DFT results

Within PET-MAD-S 1.6 (machine-learned potential), a neutral Ag-on-Sc antisite (next to 7 Ag, 1 Ir and 6 Sc) in Sc6IrAg5 (Immm) (24-atom cell, from the pure elements) is found to have a formation energy of 0.85 eV. Within DFT-r2SCAN, a B substitutional on C in Ti3C2As (P63/mmc) (1 in 16) is found to have a density of states within about 0.4 eV of the Fermi level of 0.416 states/eV per atom. Within DFT-r2SCAN, BeZnSn2As4 (I-42m) is found to have a lattice constant a of 5.783 Å and a lattice constant c of 11.37 Å. Within HSEsol, the (010) surface of In2Ga2BAs5 (Cm) (4.0 Å film) is found to have a calculated band gap of 2.09 eV. A Sb substitutional on Te in ordered CdS0.6Te0.4 (Cm) (1 in 6) was studied in DFT-r2SCAN (remark: doubtful: the moment doesn't fit the electron count, so bands are partly filled on this k-mesh), where its net spin moment of the cell equals 0.667 μB and its largest spin moment on one atom equals 0.203 μB. HfZr3Pd4Ge4 (Pm) was studied in PET-OMat-S+D3(BJ) (machine-learned potential), where its shear modulus (Hill average) equals 78.37 GPa, its Young's modulus (Hill average) equals 202.1 GPa, its highest zone-centre vibration of the computed cell equals 259.0 cm⁻¹, its energy of mixing from ZrPdGe and HfPdGe in the Pnma structure equals -0.447 meV/atom, its Poisson's ratio (Hill average) equals 0.289 and its longitudinal speed of sound in a polycrystal equals 5.229 km/s. BeZn2Hg2Te5 (Pm) was studied in PET-OMAD-S (machine-learned potential), where its bulk modulus equals 46 GPa. Within TM, an Au substitutional on In in PtIn2 (Fm-3m) (1 in 16) is found to have a density of states within about 0.4 eV of the Fermi level of 0.390 states/eV per atom. Within DFT-PBEsol, a neutral Pd vacancy (site 4 of 4) in Zr2Pd9Cu (P4/mmm) (24-atom cell, from the pure elements) is found to have a formation energy of 1.86 eV. TaPd2Zn (P4/mmm) was studied in DFT-PBEsol, where its elastic Debye temperature equals 340.1 K. A Sb substitutional on Co in Co2HfSi2 (I4/mmm) (1 in 10) was studied in mBEEF, where its density of states within about 0.4 eV of the Fermi level equals 0.498 states/eV per atom. A neutral Ag vacancy defect (site 1 of 2) in Ag3SiTe4 (Pmn21) (32-atom cell, from the pure elements) was studied in PET-OMat-S (machine-learned potential), where its formation energy equals 0.77 eV.